DFT results

- reconstructed β-Si3N4(0001) without any termination, one impact of a neutral 25 eV N atom, at normal incidence, lateral offsets 1.78 Å from N (0.8 Å down from the top) and 0.46 Å from Si (1.9 Å down from the top), surface at 0 K: r²SCAN molecular dynamics (remark: one trajectory, not a mean) N projectile depth at deepest penetration (from the topmost host atom, positive downward) 0.94 angstrom, minimum projectile–N distance along the trajectory 1.10 angstrom, minimum projectile–Si distance along the trajectory 1.16 angstrom, maximum recoil energy of any Si target atom 11.96 eV, maximum recoil energy of any N target atom 6.63 eV